Computed values

Formula, Symmetry, Case, observed, Theory, Remark, Result
orthorhombic PtPu2, "Pnma, orthorhombic", "(001) facet, 4.6 Å slab", -, MACE-MPA-0 (machine-learned potential), -, γ_surf 0.80 J/m^2
Hg3Zn3Se2Te4, Cm, "neutral Se vacancy (site 1 of 2), 36-atom cell, from the pure elements", -, PBEsol, -, formation enthalpy 1.78 eV
Zr2Co2Sn, Cmmm, -, -, LDA, -, density of states within about 0.2 eV of the Fermi energy 0.971 states/eV per atom
hexagonal MoV2B6, "P6/mmm, hexagonal", "neutral molybdenum vacancy (Vac_Mo), pure-element reservoirs, 54-atom supercell", -, AM05, doubtful: it includes the strain energy of another functional's geometry, formation enthalpy 1.30 eV
monoclinic Bi2Te2Se, "P21/m, monoclinic", -, Bi2Te2Se (R-3m): band gap = 0.3 eV, HISS, -, computed E_gap 0.89 eV
Mg5Y, R32, "(10-10) surface, 8.0 Å film", -, r2SCAN, -, workfunction 3.31 eV
hexagonal GaCuMn, "P63/mmc, hexagonal", "(10-10) facet, 10.6 Å slab", -, LDA, -, workfunction 4.85 eV
full-Heusler Fe2MnSi, -, "niobium replacing silicon (Nb_Si), 1/8 substitution", -, LDA, -, density of states within about 0.4 eV of the Fermi energy 0.959 states/eV per atom; spin polarisation in the vicinity of the Fermi level 72.19 %; total spin moment per cell 24.55 μ_B; largest on-site spin moment 2.284 μ_B
monoclinic AlIn6P4As3, "Cm, monoclinic", "neutral aluminum on the arsenic site (Al_As) (site 1 of 3), cell size N_atoms = 42", -, PBEsol, doubtful, total spin moment per cell 0.222 μ_B; largest on-site spin moment 0.027 μ_B
Mg3Zn4S2Se5, R3m, "Sb substituting for S (next to 4 Zn), 1 in 6", -, r2SCAN, -, energy of substitution 2.76 eV
monoclinic Al2FeMn3B4, "Cm, monoclinic", -, -, r2SCAN, doubtful, computed E_gap 0.00 eV
hexagonal GaPtSr, "P-6m2, hexagonal", "(11-20) facet, 4.3 Å slab", -, r2SCAN, -, workfunction 3.04 eV
tetragonal CrZrB, "P4/nmm, tetragonal", "neutral boron self-interstitial (B_i), cell size N_atoms = 24", -, OFR2, -, density of states within about 0.4 eV of the Fermi energy 0.496 states/eV per atom
orthorhombic GaCo2Y2, "Cmmm, orthorhombic", -, -, r2SCAN, -, computed E_gap 0.00 eV
monoclinic In8Mg3Ca3, "C2/m, monoclinic", "neutral magnesium vacancy (V_Mg) (next to 4 In and 4 Mg), pure-element reservoirs, 28-atom supercell", -, optB88-vdW, doubtful: it includes the strain energy of another functional's geometry, formation enthalpy 0.45 eV
trigonal W3VCN3, "P3m1, trigonal", -, -, PBEsol, -, density of states within about 0.4 eV of the Fermi energy 0.407 states/eV per atom